Computed values

At the RPBE//r²SCAN+rVV10 level, the reaction Ga* + F* + Hdmae(g) → Ga(dmae)* + HF(g) (dmae = 2-dimethylaminoethoxide) at a top Ga atom (originally bonded to 3 F and 2 O) on fluorine-passivated β-Ga2O3(010) with 11.6 fluorine atoms per nm² (cell area 1.37 nm²) (remark: not checked against measurements; the surface is metastable, as it has a lower form) shows a reaction energy of ligand uptake of -0.43 eV.
At the ωB97M-V//r²SCAN+rVV10 level, the reaction GaCl* + F* + SiCl4(g) → GaCl2* + SiFCl3(g) at a top Ga atom (originally bonded to 3 N and 3 F) on GaN(0001), with three F for every four top Ga atoms (cell area 1.40 nm²) (remark: not checked against measurements; the polar slab has an unscreened field) shows a reaction energy of ligand uptake of -0.93 eV.
According to ωB97M-V//r²SCAN+rVV10, the reaction SnCl2* + F* + HCl(g) → SnCl3* + HF(g) at a top Sn atom (originally bonded to 6 F) on SnF4(001) (1.65 nm² cell) (remark: not checked against measurements; a state may be metastable) has a reaction energy of ligand uptake of 0.48 eV.
At the ωB97M-V//r²SCAN+rVV10 level, the reaction Si* + F* + HNMe2(g) → Si(NMe2)* + HF(g) at a top Si atom (originally bonded to 3 N and 1 F) on β-Si3N4(0001) with 6.0 F and 6.0 NH per nm² (1.50 nm² cell) (remark: not checked against measurements) shows a reaction energy of ligand uptake of 0.86 eV.
According to r²SCAN+rVV10, the reaction YCl3* + PMe3(g) → YCl3(PMe3)* at a top Y atom (originally bonded to 5 O) on clean Y2O3(111) surface of the bixbyite phase (cell area 1.94 nm²) (remark: not checked against measurements; a state may be metastable) has a reaction energy of ligand uptake of -0.93 eV.
According to HSE06-D3(BJ)//r²SCAN+rVV10, the reaction AlBr2* + F* + HBr(g) → AlBr3* + HF(g) at a top Al atom (originally bonded to 5 F) on α-AlF3(01-12) at the pentacoordinated surface site (cell area 1.92 nm²) (remark: not checked against measurements; a state may be metastable) has a reaction energy of ligand uptake of 1.49 eV.
At the HSE06-D3(BJ)//r²SCAN+rVV10 level, the reaction Fe(acac)* + Cl* + Hacac(g) → Fe(acac)2* + HCl(g) at a top Fe atom (originally bonded to 5 Cl) on (10-14) facet of FeCl2 (cell area 1.50 nm²) (remark: not checked against measurements) shows a reaction energy of ligand uptake of 0.15 eV.
According to RPBE//r²SCAN+rVV10, the reaction Ru(HCOO)* + HCOOH(g) → Ru(HCOO)2* + 0.5 H2(g) at the added Ru atom (originally bonded to 3 Ru) on Ru(0001) + adatom (cell area 1.57 nm²) (remark: not checked against measurements; its electronic state is in doubt) has a reaction energy of ligand uptake of -0.32 eV.
According to HSE06-D3(BJ)//r²SCAN+rVV10, the reaction Ba* + F* + CH4(g) → Ba(CH3)* + HF(g) at a top Ba atom (originally bonded to 7 F) on (111) facet of BaF2 (cell area 1.48 nm²) (remark: not checked against measurements) has a reaction energy of ligand uptake of 3.03 eV.
At the r²SCAN+rVV10 level, the reaction Al* + iPrOH(g) → Al(OiPr)* + H* (on O) at a top Al atom (originally bonded to 3 O) on Al2O3(0001) (α phase, bare surface) (cell area 1.37 nm²) (remark: not checked against measurements) shows a reaction energy of ligand uptake of -1.89 eV.
According to HSE06-D3(BJ)//r²SCAN+rVV10, the reaction Ni* + Hacnac(g) → Ni(acnac)* + H* (on O) (acnac = 4-iminopent-2-en-2-olate) at a top Ni atom (originally bonded to 5 O) on clean NiO(100) slab (cell area 1.38 nm²) (remark: not checked against measurements) has a reaction energy of ligand uptake of -1.10 eV.
At the rev-vdW-DF2//r²SCAN+rVV10 level, the reaction Zr(CH3)3* + F* + Al(CH3)3(g) → Zr(CH3)4* + AlF(CH3)2(g) at a top Zr atom (originally bonded to 6 F) on β-ZrF4(100) (1.54 nm² cell) (remark: not checked against measurements) shows a reaction energy of ligand uptake of 0.86 eV.